* wz-AlN:Ca,Ti with 25% Ca and 25% Ti as percentages of all cation sites, zero external stress, random alloy modelled by one Al24Ca12Ti12N48 SQS: r2SCAN+rVV10 effective coordination number of nitrogen 3.2, mean bond distance of N to its bonded neighbours 1.927 Å
* wz-GaN:Ca,Hf with 25% Ca and 25% Hf as percentages of all cation sites, zero external stress, random alloy modelled by one Ga24Ca12Hf12N48 SQS: r2SCAN+rVV10 effective coordination number of nitrogen 3.4, mean bond distance of N to its bonded neighbours 2.020 Å